DFT results

| crystal | case | functional | remark | result |
|---|---|---|---|---|
| amorphous Si3N4 with surface densities of 4.3 NH2 and 4.3 NH per nm² | MoO2Cl2 adsorbed on a full inhibitor layer of CF3COOH (bound by CF3COOH + NH2* → C2O2F3* + NH3; 3.4 per nm²), less one molecule per cell,, 1.16 nm² supercell, gas pressure 10 Pa | transition-state theory on ωB97M-V//r2SCAN+rVV10 | not checked against measurements; one patch of a glass that a learned potential made; the slab has a lower form; with estimated vibrations | log10 of the equilibrium fractional coverage by the intact molecule, ignoring reactions (400 °C) -6.5 |
| amorphous SiO2 with 4.1 OH/nm² | bis(cyclopentadienyl)dimethylhafnium adsorbed on a full inhibitor layer of bis(dimethylamino)dimethylsilane (bound by SiMe2(NMe2)2 + H* → SiC4H12N* + C2H7N; 2.1 per nm²), less one molecule per cell,, 1.45 nm² supercell, gas pressure 10 Pa | transition-state theory on HSE06-D3(BJ)//r2SCAN+rVV10 | not checked against measurements; one patch of a glass that a learned potential made; the reference layer relaxed to a lower form; the slab has a lower form; with estimated vibrations | log10 of the equilibrium fractional coverage by the intact molecule, ignoring reactions (250 °C) -5.8 |
| pristine TiN(100) | MoO2Cl2 adsorbed on a full inhibitor layer of trichloro(propyl)silane (bound by Si(nPr)Cl3 → SiC3H7Cl2* + Cl*; 1.7 per nm²), 1.78 nm² supercell, gas pressure 10 Pa | transition-state theory on r2SCAN+rVV10 | not checked against measurements; with estimated vibrations | log10 of the equilibrium fractional coverage by the intact molecule, ignoring reactions (400 °C) 0.0 |
| clean Ru(0001) surface | (cyclopentadienyl)tris(dimethylamido)hafnium adsorbed on a full inhibitor layer of 1,2,4-triazole (bound by triazole → C2H3N3*; 3.8 per nm²), 1.57 nm² supercell, gas pressure 10 Pa | transition-state theory on rev-vdW-DF2//r2SCAN+rVV10 | not checked against measurements; with estimated vibrations | log10 of the equilibrium fractional coverage by the intact molecule, ignoring reactions (250 °C) -8.8 |
| bare W(110) | MoOCl4 adsorbed on a full inhibitor layer of ethanol (bound by EtOH → C2H5O* + ½ H2; 6.7 per nm²), less one molecule per cell,, 1.48 nm² cell, gas at 10 Pa | transition-state theory on optB88-vdW//r2SCAN+rVV10 | not checked against measurements; the inhibitors move aside, over an unknown barrier; the reference layer relaxed to a lower form; with estimated vibrations | log10 of the equilibrium fractional coverage by the intact molecule, ignoring reactions (400 °C) 0.0 |
| amorphous Al2O3 with 7.2 OH/nm² | MoO2Cl2 adsorbed on a full inhibitor layer of bis(dimethylamino)dimethylsilane (bound by SiMe2(NMe2)2 + H* → SiC4H12N* + C2H7N; 1.8 per nm²), less one molecule per cell,, 1.11 nm² supercell, gas pressure 10 Pa | transition-state theory on optB88-vdW//r2SCAN+rVV10 | not checked against measurements; one patch of a glass that a learned potential made; the slab has a lower form; with estimated vibrations | log10 of the equilibrium fractional coverage by the intact molecule, ignoring reactions (400 °C) -3.4 |